DFT results

| compound | space group | case | theory | remark | result |
|---|---|---|---|---|---|
| alpha-alumina | R-3c, #167 | O self-interstitial adjacent to a La-on-Al substitution, charge +2, spin 1, about C1 symmetry, nucleus: O with 1 O at 1.32 Å, 2 Al at 1.88 to 2.11 Å and 1 La at 2.60 Å, 5.15 Å from the atom with the most spin | r2SCAN on HSE06 geometries | in a test radical the isotropic part was over 25% off the all-electron value | a$_{iso}$(¹⁷O) -17.7 MHz; anisotropic part b of the ¹⁷O hyperfine interaction (A∥ = a$_{iso}$ + 2b) -24.6 MHz |
| BCl(a) → B(a) + Cl(a) dissociation step on the Rh(100) facet | - | - | RPBE//rev-vdW-DF2 | the saddle has no imaginary mode on a rigid slab | activation barrier relative to the adsorbed reactant 0.43 eV |
| amorphous Ga-Zn oxide (Ga:Zn = 2:1) | - | Ga atom (bonded to 4 O; 2.86 Å from the defect) at interstitial H (charge -1; as a hydroxyl; nearest metals Ga at 2.3 Å, Zn at 2.5 Å, Ga at 2.7 Å, Zn at 2.8 Å and Ga at 2.9 Å) | HSE06 on r2SCAN geometries | such values missed their lab check; a learned potential made the glass; metals trap two of the electrons | ⁷¹Ga C_Q 14.8 MHz |
| Si$_{0.5}$Ge$_{0.5}$(100) passivated with OH on the Si end and H on the Ge end of every dimer, switching sides from one dimer to the next in the row | - | surface Ge atom (bonded to H, Si and Ge, and to C of the adsorbate; 1.4 Å below the adsorbate-free surface's top heavy atom) beside reacted hexafluoroacetylacetone (enol) (inserted into a surface Ge-Si bond), surface coverage 0.82 nm⁻² | r2SCAN ΔSCF on r2SCAN+rVV10 geometries | its lab check passed, but had no case like this; one random arrangement of the alloy; a 3p hole stands in for the 3d one; other products may be lower | binding energy E$_{b}$ of the germanium 3d5/2 level with respect to the vacuum level of the surface without adsorbates (calibrated to one measured line) 34.01 eV; Ge 3d5/2 BE shift from the substrate signal 0.69 eV; initial-state contribution to the Ge 3d5/2 core-level shift relative to the substrate peak 0.37 eV; final-state component of the Ge 3d5/2 CLS (referenced to the substrate line) 0.32 eV |
| m-hafnium oxide | - | S-on-O substitution adjacent to a C-on-O substitution, charge +1, spin 1/2, on the O site with 3 Hf at a mean 2.08 Å and the O site with 3 Hf at a mean 2.08 Å, about C1 symmetry, nucleus: O with 3 Hf at 2.04 to 2.14 Å, 2.77 Å from the atom with the most spin | PBEsol on HSE06 geometries | - | a$_{iso}$(¹⁷O) -7.67 MHz; anisotropic part b of the ¹⁷O hyperfine interaction (A∥ = a$_{iso}$ + 2b) -3.29 MHz; e²qQ/h for ¹⁷O 0.63 MHz; Voronoi spin population of the atom 0.024 electrons |
| reaction Cu(hfac)(cod)* + H* → Cu(cod)* + Hhfac* on Al/Cu-terminated θ-CuAl2(101) | - | Hhfac: hexafluoroacetylacetone (enol), cod: 1,5-cyclooctadiene, hfac: hexafluoroacetylacetonate | rev-vdW-DF2 | this method missed its lab check; the saddle is only one stage's, and another may be higher; a lower path, on which other bonds change too, may exist; a much lower path may exist; DFT didn't follow the whole path | E$_{act}$ vs. separately adsorbed reactants 2.34 eV |
| amorphous SiO_x (x = 1.75) in a supercell of composition Si$_{40}$O$_{70}$ | - | one HF molecule, static structure, most stable location in one simulation box, center-to-nearest-atom distance in undisturbed glass: 2.54 Å, shortest contact: H···O 1.63 Å | r2SCAN+rVV10 | the glass is a bond-switching model | overall charge on the molecule by Bader partitioning -0.04 e; molecular bond length 0.958 Å; maximum host-atom displacement 0.18 Å; glass strain energy 0.10 eV |
| Ti-doped GaN (P63mc, 2.78% of Ga sites substituted, 1.2×10²¹ cm⁻³) | - | periodic neutral dopants, r2SCAN lattice of the undoped material, dopant site symmetry m, SOC not included | r²SCAN | not checked against measurements; another form is close in energy, and other methods may prefer it; dopant states pin the Fermi level, so the carrier count is an estimate | net magnetic moment per dopant 0.89 μB; Ti local moment 0.74 μB; moment carried by the atoms neighbouring titanium -0.04 μB |